Simulation summary

BN in F-43m, Zn on B's site, charge 0, spin 1/2, about C3v symmetry, nucleus: N with 3 B at 1.50 to 1.53 Å and 1 Zn at 1.81 Å, 2.96 Å from the atom with the most spin, mean of 3 alike; hybrid DFT (HSE06); net p spin on the atom (in its PAW sphere) 0.038 electrons
monoclinic ZrO2 in P21/c, Sc on Zr's site next to interstitial H, charge +1, spin 1/2, about C1 symmetry, nucleus: O with 3 Zr at 2.02 to 2.24 Å, 2.77 Å from the atom with the most spin; hybrid DFT (HSE06) (remark: a lower, rearranged state exists); net p spin on the atom (in its PAW sphere) 0.043 electrons
hafnon (HfSiO4), complex of N at the O position and Si on the Hf site (NO–SiHf), charge -2, spin 1/2, about C1 symmetry, nucleus: O with 1 Si at 1.60 Å and 1 Hf at 2.11 Å, 2.5 Å from the atom with the most spin; hybrid DFT (HSE06); net p spin on the atom (in its PAW sphere) 0.026 electrons
ordered Hf0.5Zr0.5O2 in Pc, Mn at the Hf position (MnHf), polar orthorhombic phase, Hf and Zr in alternate (001) planes, charge +1, spin 2, about C1 symmetry, nucleus: O with 1 Mn at 1.88 Å, 1 Hf at 2.14 Å and 2 Zr at 2.15 to 2.33 Å, 1.88 Å from the atom with the most spin; hybrid DFT (HSE06) (remark: a state with opposed spins is lower; the ground state is unsure); net p spin on the atom (in its PAW sphere) -0.041 electrons
monoclinic HfO2 in P21/c, Lu on Hf's site next to Sn on Hf's site, charge +1, spin 1, about C1 symmetry, nucleus: O with 1 Sn at 2.01 Å, 1 Hf at 2.10 Å, 1 O at 2.26 Å and 1 Lu at 2.38 Å, 2.98 Å from the atom with the most spin; hybrid DFT (HSE06); net p spin on the atom (in its PAW sphere) 0.305 electrons
β-Si3N4, Rh at the Si position (RhSi), charge -2, spin 3/2, about Cs symmetry, nucleus: N with 2 Si at 1.64 Å and 1 Rh at 2.04 Å, 2.04 Å from the atom with the most spin, mean of 2 alike; hybrid DFT (HSE06); net p spin on the atom (in its PAW sphere) 0.066 electrons
beta-Ga2O3 in C2/m, complex of Ca at the Ga position and a Ga interstitial (Ca_{Ga}–Ga_{i}), charge +1, spin 1/2, on the Ga site with 6 O at a mean 2.00 Å, about C1 symmetry, nucleus: O with 3 Ga at 1.84 to 1.94 Å, 2.91 Å from the atom with the most spin; hybrid DFT (HSE06) (remark: this charge is never the stable one); net p spin on the atom (in its PAW sphere) 0.064 electrons
bixbyite In2O3 in Ia-3, Cd at the In position (CdIn), charge +1, spin 1, on the In site with 6 O at a mean 2.19 Å, about C2 symmetry, nucleus: O with 3 In at 2.16 to 2.19 Å and 1 Cd at 2.25 Å, 2.84 Å from the atom with the most spin, mean of 2 alike; hybrid DFT (HSE06) (remark: a lower, rearranged state exists); net p spin on the atom (in its PAW sphere) 0.111 electrons
hexagonal GaN, complex of Ge at the Ga position and Li at the Ga position (GeGa–LiGa), charge 0, spin 1/2, about Cs symmetry, nucleus: N with 3 Ga at 1.94 Å, with the most spin; hybrid DFT (HSE06); net p spin on the atom (in its PAW sphere) 0.520 electrons
rock-salt MgO, complex of B at the Mg position and Sc at the Mg position (BMg–ScMg), charge +1, spin 1/2, about Cs symmetry, nucleus: O with 1 B at 1.54 Å and 5 Mg at 2.10 to 2.38 Å, 1.54 Å from the atom with the most spin; hybrid DFT (HSE06); net p spin on the atom (in its PAW sphere) 0.023 electrons
A-La2O3, Cr at the La position (CrLa), charge +1, spin 1, about C3v symmetry, nucleus: O with 1 Cr at 1.77 Å and 3 La at 2.62 to 2.69 Å, 1.77 Å from the atom with the most spin, mean of 3 alike; hybrid DFT (HSE06); net p spin on the atom (in its PAW sphere) -0.003 electrons
α-quartz SiO2 in P3221, S on O's site next to Zr on Si's site, charge +3, spin 1/2, about C1 symmetry, nucleus: O with 1 Si at 1.66 Å and 1 Zr at 1.88 Å, 2.92 Å from the atom with the most spin; hybrid DFT (HSE06); net p spin on the atom (in its PAW sphere) 0.010 electrons
w-AlN, complex of O at the N position and Si at the Al position (ON–SiAl), charge +1, spin 1/2, about Cs symmetry, nucleus: N with 1 Si at 1.78 Å and 3 Al at 1.92 to 1.95 Å, 1.78 Å from the atom with the most spin, mean of 2 alike; hybrid DFT (HSE06) (remark: this charge is never the stable one); net p spin on the atom (in its PAW sphere) 0.033 electrons
rutile SnO2, Mn at the Sn position (MnSn), charge 0, spin 3/2, about D2h symmetry, nucleus: O with 1 Mn at 1.96 Å and 2 Sn at 2.09 Å, 1.96 Å from the atom with the most spin, mean of 2 alike; hybrid DFT (HSE06); net p spin on the atom (in its PAW sphere) -0.025 electrons
corundum (Al2O3), complex of La at the Al position and Y at the Al position (LaAl–YAl), charge +2, spin 1, about C1 symmetry, nucleus: O with 3 Al at 1.88 to 1.97 Å, 1 O at 2.14 Å and 1 Y at 2.52 Å, 7.27 Å from the atom with the most spin; hybrid DFT (HSE06); net p spin on the atom (in its PAW sphere) 0.435 electrons
rutile GeO2 in P4_2/mnm, Y at the Ge position (YGe), charge +1, spin 1, about C2v symmetry, nucleus: O with 2 Ge at 1.94 to 1.98 Å and 1 Y at 2.32 Å, with the most spin, mean of 2 alike; hybrid DFT (HSE06); net p spin on the atom (in its PAW sphere) 0.668 electrons
bixbyite Y2O3, complex of F at the O position and an Y vacancy (FO–VY), charge -1, spin 1/2, on the Y site with 6 O at a mean 2.28 Å, about C1 symmetry, nucleus: O with 4 Y at 2.27 to 2.37 Å, 2.76 Å from the atom with the most spin; hybrid DFT (HSE06) (remark: this charge is never the stable one); net p spin on the atom (in its PAW sphere) 0.037 electrons